{"formula": "model SiOCH: methylated a-SiO₂, 2.8 Si-CH₃ nm⁻², 1.4 OH nm⁻²", "case": "reaction O-H* + Ru(EtCp)2 → O-Ru(EtCp)* + EtCpH (Ru(EtCp)2 = bis(ethylcyclopentadienyl)ruthenium) at a full inhibitor layer of octylphosphonic acid (bound by OctPO3H2 + OH* → PC8H18O3* + H2O; 0.7 per nm²), 1.45 nm² supercell, gas pressure 10 Pa", "xc": "transition-state theory on r2SCAN+rVV10", "remark": "not checked against measurements; one patch of a glass that a learned potential made; the slab may have a lower form; with estimated vibrations", "log10 of the prefactor of the reaction from the adsorbed state in s⁻¹ at 250 °C": 13.2, "log10 of the forward rate constant from the adsorbed state (s⁻¹) at 250 °C": -9.5}
{"formula": "monoclinic hafnium dioxide", "sg": "P2₁/c", "case": "iridium interstitial, μ_tot(q = 0) = 1 μB, μ_tot(q = -1) = 0 μB, q = 0 in a metastable atomic configuration", "xc": "r²SCAN", "remark": "one charge is never the lowest (negative U); such values missed their lab check", "emission FWHM at 0 K for electron capture in charge state 0 [eV]": 0.50}
{"formula": "CH₃NC(CH₃)NCH₂ on CsCl-type RuSi(110) terminated by both Ru and Si", "xc": "RPBE//rev-vdW-DF2", "remark": "the same calculation in rev-vdW-DF2 missed its lab check", "adsorption energy, with more negative values meaning stronger binding [eV]": -1.00, "formation energy relative to CH₄(g), NH₃(g) and H₂(g) [eV]": 5.78}
{"formula": "the second transition state in the aqueous cleavage of the Si-H bond of Si(SiH3)(NH2)(OH)-H (a cluster model of silicon with nitrogen) by water", "case": "3 further explicit waters, in pure water, associative path; at this point: Si-H breaks and 2 H transfers", "xc": "B3LYP-D4/C-PCM", "r(Si–H_leaving) [Å]": 2.048, "magnitude of the imaginary vibrational frequency [1/cm]": 814}
{"formula": "bond scission of adsorbed HCOOH that gives COOH* and H* on ruthenium (101̄1)", "xc": "rev-vdW-DF2", "d_TS(C-H), breaking bond [Å]": 1.34, "imaginary frequency of the transition state (magnitude, rigid slab) [1/cm]": 182, "net Bader charge of the adsorbate at the transition state [e]": -0.67, "ZPE correction to the forward barrier [eV]": -0.12}
{"formula": "Rh on Pt's site in free-standing monolayer 1T-PtS2", "xc": "rev-vdW-DF2", "remark": "not checked against measurements", "formation energy when neutral (from fcc Rh and fcc Pt) [eV]": 0.63}
{"formula": "adsorbate-free W(100)", "case": "one impact of a neutral 25 eV He atom, θ = 0° from the surface normal, impact parameter b = 0.77 Å (W, top layer) and 1.23 Å (W, depth 1.5 Å), T_slab = 0 K, depth = 0 at the topmost host atom, negative above", "xc": "r2SCAN molecular dynamics", "remark": "one trajectory, not a mean", "projectile kinetic energy at 12.6 fs [eV]": 20.24, "projectile kinetic energy at 14.6 fs [eV]": 20.64, "projectile kinetic energy at 18.5 fs [eV]": 1.52, "projectile kinetic energy at 20.1 fs [eV]": 13.82, "projectile kinetic energy at 27.5 fs [eV]": 16.64, "projectile kinetic energy at 31.7 fs [eV]": 21.14}
{"formula": "clean, flat fcc Cu(111) surface", "case": "1×1 surface unit cell", "xc": "r²SCAN", "remark": "not checked against measurements", "interband reflection probability of electrons": 0.00}
{"formula": "a-In₂O₃", "case": "In atom (bonded to 6 O at 2.10 to 2.35 Å), quenched structure 2, no defects", "xc": "LAK on r2SCAN geometries", "remark": "such values missed their lab check, which had only other elements; a learned potential made the glass", "¹¹⁵In C_Q [MHz]": -236}
{"formula": "rhombohedral Pd₃Ca₂Ge", "sg": "R3̄m", "xc": "PBEsol + Boltzmann transport", "remark": "the same calculation in r2SCAN missed its lab check", "a-axis electron mean free path at 295 K, ρλ/ρ_ph [nm]": 14.8, "c-axis electron mean free path at 295 K, ρλ/ρ_ph [nm]": 15.5, "current-weighted electron MFP along a at 295 K [nm]": 16.3, "current-weighted electron mean free path along the c axis at 295 K [nm]": 16.5}
{"formula": "amorphous InGaZnO_x (In/Ga/Zn molar ratio 5/1/3)", "case": "O atom (bonded to 2 In and 2 Zn; to 1 In and 2 Zn without the defect; 3.79 Å from the defect) at an O vacancy (charge 0; the missing O was bonded to 4 In; nearest metals In at 1.7 Å, In at 1.9 Å, In at 2.1 Å, In at 2.6 Å and Zn at 3.2 Å)", "xc": "HSE06 on r2SCAN geometries", "remark": "such values missed their lab check; a learned potential made the glass; it may ionize in a larger cell", "¹⁷O quadrupole coupling C_Q (eQV_zz/h) [MHz]": -1.73}
{"formula": "As substituting for Si at the coincidence interface of C54 TiSi2(001) with bcc Ta(110)", "case": "interface of 6:15 surface cells with one solute atom in each 1.18 nm², lattices rotated 10.7° relative to each other, Ta strain components 1.6% and 0.2%, shortest cell edge a and longest c", "xc": "r²SCAN", "remark": "not checked against measurements; an idealized interface, with no sites tried inside the Ta; the conductor would break within itself first", "free-surface segregation energy from a substitutional site in bulk TiSi₂ (negative if bound), solute on the TiSi₂ fracture surface [eV]": -1.03}